Nb2Pt3 (space group Immm) / PET-MAD-S 1.6 (machine-learned potential) (remark: without LO-TO splitting) / highest Γ-point phonon frequency 207 cm⁻¹
Ti2AlC MAX phase (space group P63/mmc), -3% uniaxial strain along [1-100], other dimensions held / DFT (LDA) / density of states within about 0.2 eV of the Fermi energy 0.348 states/eV per atom / E(ε) − E(0) 13.20 meV atom⁻¹ / uniaxial stress (+ tensile, − compressive) -10.78 GPa
ZnSe (space group R-3m) / rev-vdW-DF2 / hole effective mass (harmonic mean over directions) 0.530 mₑ [lab value: ZnSe (zincblende, F-43m): hole mass = 0.6 m_e]
MnFeNi4Ga2 (space group P4/mmm) / PBEsol+SOC / maximum spin magnetic moment on a single atom 3.307 μ_B / largest single-atom μ_orb (magnitude) 0.062 μ_B